Computed values

| crystal | system | method | remark | log10 of the net rate per site in s⁻¹, ignoring competing reactions (250 °C) | log10 of the net rate per site in s⁻¹, ignoring competing reactions (400 °C) | log10 of the net rate per site in s⁻¹, ignoring competing reactions (550 °C) |
|---|---|---|---|---|---|---|
| a-SiO2 (4.1 OH/nm²) | reaction O-H* + MoO2Cl2 → O-MoO2Cl* + HCl at a full inhibitor layer of trimethoxy(propyl)silane (bound by Si(nPr)(OMe)3 + H* → SiC5H13O2* + CH4O; 2.8 per nm²), less one molecule per cell,, 1.45 nm² cell, gas at 10 Pa | transition-state theory on optB88-vdW//r2SCAN+rVV10 | not checked against measurements; one patch of a glass that a learned potential made; the slab has a lower form; with estimated vibrations | 0.4 | 0.2 | 0.1 |